Task: estimate the DFT-r2SCAN result for ZnGa14Sn (space group P4/mmm).
Answer: minimum Ga–Ga interatomic distance 2.81 Å, shortest Ga–Sn distance 2.89 Å and shortest Zn–Ga distance 2.89 Å

Task: estimate the DFT-r2SCAN result for TaCr (space group P63/mmc, hexagonal).
Answer: EFG V_zz (Cr) 1.33 ×10²¹ V/m², EFG asymmetry parameter η at the Cr site 0.29, size of the Cr NMR quadrupolar coupling C_Q 4.83 MHz and highest-frequency Cr NQR line 2.45 MHz

Q: What does r²SCAN+U+rVV10 shifted to the HSE06 gap give for NH4Fe(SO4)2 (space group R3, rhombohedral)?
A: The threshold energy for direct absorption of 1 per micrometer is 3.83 eV, the theoretical absorption onset relative to the band gap is 0.09 eV, the threshold energy for direct absorption of 10 per micrometer is 3.91 eV, the 589 nm absorption coefficient due to k-conserving transitions is 0.00 per μm and the ideal solar cell efficiency for a 0.5 μm thick absorber with direct absorption only is 0.2 %.

Task: estimate the r²SCAN+rVV10 result for YbMg2Bi2 (space group P-3m1).
Answer: partial DOS of Yb 5d states at E_F per eV and Yb atom 0.039, partial DOS of Yb 4f states at E_F per eV and Yb atom 0.35, partial DOS of Bi 6s states at E_F per eV and Bi atom 0.001 and partial DOS of Bi 6p states at E_F per eV and Bi atom 0.013

Q: What does r²SCAN+rVV10 give for MgIn2Te4 (space group I-42m, tetragonal)?
A: The formation energy from the elements is -0.6 eV per atom.

Task: estimate the DFT-r2SCAN result for ScTi2Co9 (space group R-3m, rhombohedral).
Answer: average QTAIM charge of Sc 1.59 e, average QTAIM charge of Ti 1.36 e and average QTAIM charge of Co -0.48 e

Task: estimate the DFT-r2SCAN result for Cu2AgAu6 (space group C2/m, monoclinic).
Answer: absorption cross section per unit volume of a small sphere in water from 400 to 700 nm 32 μm²/μm³ and absorption cross section per unit volume of a small sphere in water from 700 to 1350 nm 1.0 μm²/μm³

Q: What does DFT-r2SCAN give for Ca4AuIn3 (space group P4/mmm)?
A: The partial DOS of Ca 3d states at E_F per eV and Ca atom is 0.39, the partial DOS of Au 5d states at E_F per eV and Au atom is 0.057, the partial DOS of In 5s states at E_F per eV and In atom is 0.041 and the partial DOS of In 5p states at E_F per eV and In atom is 0.51.

Q: What does r²SCAN+rVV10 give for NaCaLaCl6 (space group P-31c, trigonal)?
A: The EFG V_zz (Na) is 0.169 ×10²¹ V/m², the EFG asymmetry parameter η at the Na site is 0.00, the size of the Na NMR quadrupolar coupling C_Q is 0.425 MHz, the highest-frequency Na NQR line is 0.212 MHz, the EFG V_zz (Ca) is 0.64 ×10²¹ V/m² and the EFG asymmetry parameter η at the Ca site is 0.00.

Q: What does DFT-r2SCAN give for AgAl2 (space group Pmmn, orthorhombic)?
A: The Im ε_inter at ħω = 3 eV is 12 and the Im ε_inter at ħω = 5 eV is 2.7.

Task: estimate the r²SCAN+U result for Cr2P5O15 (space group P2/c, monoclinic).
Answer: electron effective mass m_n* (density of states) 6.0 mₑ, electron effective density of states (Nc) at 300 K 3.7e+20 cm^-3, energy difference from the first conduction band to the next with the same spin 0.00 eV, energy of the opposite-spin conduction band minimum above the CBM 2.51 eV, m_h* 18 mₑ and hole DOS effective mass 8.4 mₑ

Task: estimate the DFT-r2SCAN result for Y2AgAu3Al4 (space group P-4m2, tetragonal).
Answer: N(E_F) 0.41 per eV per atom

Task: estimate the r²SCAN+rVV10 result for LaPdSb2 (space group P4/nmm, tetragonal).
Answer: theoretical E_gap with SO coupling 0.00 eV

Q: What does DFT-r2SCAN give for Cu2AuGe4 (space group C2/m, monoclinic)?
A: The elastic constant C46 is -1.3 GPa.

Q: What does DFT-r2SCAN give for Zr3Rh5 (space group Cmmm, orthorhombic)?
A: The ρλ along the worst axis is 24.1 ×10⁻¹⁶ Ω m².

Task: estimate the r²SCAN+rVV10 result for BaAl2Se2S2 (space group Cccm, orthorhombic).
Answer: hole effective mass along the c axis 0.41 mₑ, hole effective mass along a 1.5 mₑ and m_h* along b 8.8 mₑ